Simulation summary

DFT-PBEsol run on ordered Zr0.8Ti0.2C (space group C2/m), Na_Zr defect (site 1 of 2), 1 in every 12 substituted finished: substitution energy = 7.28 eV
r²SCAN+rVV10 run on zinc-blende BAs, Sb_B defect, 1 in every 27 substituted (remark: doubtful: it includes the strain energy of another functional's geometry) finished: substitution energy = 5.77 eV
PBEsol+D3 run on ordered GaP0.4As0.4Sb0.2 (space group C2), In_Ga defect (next to 2 As and 2 P), 1 in every 15 substituted (remark: doubtful: it includes the strain energy of another functional's geometry) finished: substitution energy = 0.35 eV
DFT-PBEsol run on ordered Hf0.5Ti2.5N2O3 (space group Cm), Ge_Ti defect (site 2 of 5), 1 in every 15 substituted finished: substitution energy = 4.61 eV
r²SCAN-L run on A15 V3Sb (space group Pm-3n), Ga substituting for Sb, 1 in 8 finished: substitution energy = 0.18 eV
MACE-MPA-0 (machine-learned potential) run on intermetallic HfIn2 (space group P4/mmm), Hg_In defect, 1 in every 16 substituted finished: substitution energy = 0.26 eV
DFT-r2SCAN run on BaAs2P (space group C2/m), Si substituting for P, 1 in 8 finished: substitution energy = 0.98 eV
MACE-MPA-0 (machine-learned potential) run on intermetallic Ta2Nb7 (space group C2/m), W_Nb defect (site 1 of 4), 1 in every 28 substituted finished: substitution energy = -0.12 eV